## Co74B19P7 glass
DFT (r2SCAN) results
remark: a learned potential made the glass; this method failed its lab check
vibrational contribution to the thermal conductivity at 300 K: 0.90 W/m·K

## Ga2O3-In2O3-GeO2-SnO2 glass (molar ratio 32:24.2:23.4:20.3)
r²SCAN+rVV10 results
remark: a learned potential made the glass
high-frequency dielectric constant: 3.95
static dielectric constant (electronic + ionic): 14.6

## TiO2-Ta2O5-BaO glass (molar ratio 71:18.3:10.7)
r²SCAN with HSE06's shift results
remark: a learned potential made the glass
computed optical gap E_opt from Tauc extrapolation: 4.222 eV
n at 633 nm: 2.231

## ZrO2-PbO glass (molar ratio 70:30)
r²SCAN+rVV10 results
remark: a learned potential made the glass
high-frequency dielectric constant: 4.76
static dielectric constant (electronic + ionic): 24.8

## Se64Ge36 glass
r²SCAN+rVV10 results
remark: a learned potential made the glass
specific heat capacity in the harmonic approximation at 500 K: 0.318 kJ/(kg K)
specific heat capacity in the harmonic approximation at 600 K: 0.320 kJ/(kg K)

## TiO2-GeO2-Ta2O5 glass (molar ratio 51.4:36.9:11.7)
r²SCAN+rVV10 results
remark: a learned potential made the glass; this method failed its lab check; its conductivities tend to be low
Allen–Feldman κ at 100 K: 0.386 W/m·K
Allen–Feldman κ at 150 K: 0.531 W/m·K
Allen–Feldman κ at 200 K: 0.634 W/m·K
Allen–Feldman κ at 250 K: 0.710 W/m·K
Allen–Feldman κ at 400 K: 0.841 W/m·K
Allen–Feldman κ at 500 K: 0.886 W/m·K

## SiO2-MgO glass (molar ratio 58:42)
r²SCAN+rVV10 results
remark: a learned potential made the glass
density: 2.69 g/cm3

## B71N29 glass (2.458 g/cm3)
r²SCAN+rVV10 results
remark: a learned potential made the glass
specific heat capacity in the harmonic approximation at 100 K: 0.153 kJ/(kg K)
specific heat capacity in the harmonic approximation at 150 K: 0.346 kJ/(kg K)
specific heat capacity in the harmonic approximation at 200 K: 0.560 kJ/(kg K)
specific heat capacity in the harmonic approximation at 250 K: 0.768 kJ/(kg K)
specific heat capacity in the harmonic approximation at 300 K: 0.957 kJ/(kg K)
specific heat capacity in the harmonic approximation at 400 K: 1.26 kJ/(kg K)